reaction tmm* → CH2C(CH)CH2* + H* on Ru(0001), tmm: trimethylenemethane / RPBE//rev-vdW-DF2 / activation barrier from the adsorbed reactant: 0.88 eV
the reaction HF* → F* + H* on Si-terminated tetragonal MoSi2(112) / RPBE//rev-vdW-DF2 (remark: the surface itself rearranges) / activation barrier from the adsorbed reactant: 0.49 eV / energy of the transition state relative to the gas-phase reactant: 0.40 eV
the reaction MoO2(acac)* → MoO(acac)* + O* on Mo(110), acac: acetylacetonate / RPBE//rev-vdW-DF2 (remark: the barrier may be too low, as DFT didn't follow the whole path; the top lies below the separated reactants or products) / activation barrier from the adsorbed reactant: -0.18 eV
CH$_{2}$NH* → CH$_{2}$N* + H* on Al/Rh-terminated RhAl(110) / rev-vdW-DF2 (remark: this method missed its lab check) / activation barrier from the adsorbed reactant: 0.82 eV / energy of the transition state relative to the gas-phase reactant: -0.55 eV
loss of one H atom from adsorbed SiHCl to the Rh(111) surface, leaving SiCl* and H* / r²SCAN+rVV10//rev-vdW-DF2 (remark: the same calculation in rev-vdW-DF2 missed its lab check; the saddle is mainly another motion than the bond's breaking; the slab's lower magnetic state isn't used) / activation barrier from the adsorbed reactant: 0.24 eV
Hf(NH$_{2}$)I$_{2}$* → Hf(NH$_{2}$)I* + I* on Hf/N-terminated HfN(100) / rev-vdW-DF2 (remark: this method missed its lab check) / activation barrier from the adsorbed reactant: 0.08 eV
SiBr$_{3}$N(CH$_{3}$)$_{2}$* dissociation to N(CH$_{3}$)$_{2}$* + SiBr$_{3}$* on Si-terminated TiSi$_{2}$ (C54) (111) / r²SCAN+rVV10//rev-vdW-DF2 (remark: the same calculation in rev-vdW-DF2 missed its lab check; a lower path, on which other bonds change too, may exist; only an estimate, as no saddle converged; further bonds break past the saddle) / activation barrier from the adsorbed reactant: 1.09 eV / energy of the transition state relative to the gas-phase reactant: 0.35 eV
reaction Ir(cod)* → Ir(cyclo[CCH2CH2CHCHCH2CH2CH])* + H* on Ir(111), cod: 1,5-cyclooctadiene / RPBE//rev-vdW-DF2 / activation barrier from the adsorbed reactant: 1.16 eV
the reaction CF2O* → CFO* + F* on Cu(111) / rev-vdW-DF2 (remark: this method missed its lab check) / activation barrier from the adsorbed reactant: 0.48 eV / energy of the transition state relative to the gas-phase reactant: 0.31 eV
reaction AlH(dmap)* → AlH* + dmap* on Al-terminated θ-CuAl2(001), dmap: 1-dimethylamino-2-propoxide / RPBE//rev-vdW-DF2 (remark: DFT didn't follow the whole path) / activation barrier from the adsorbed reactant: 1.38 eV
the reaction Mo(C6H6)2* → Mo(cyclo[CCHCHCHCHCH])(C6H6)* + H* on Si-terminated Mo3Si(110) / optB88-vdW//rev-vdW-DF2 (remark: the same calculation in rev-vdW-DF2 missed its lab check; the barrier may be too low, as DFT didn't follow the whole path) / activation barrier from the adsorbed reactant: 0.70 eV / energy of the transition state relative to the gas-phase reactant: -0.40 eV
the reaction cyclo[CCCH2CCHCHCHCH]* → CH2CCHCHCHCHCC* on Si-terminated PtSi(011) (axes b < a < c) / RPBE//rev-vdW-DF2 / activation barrier from the adsorbed reactant: 0.04 eV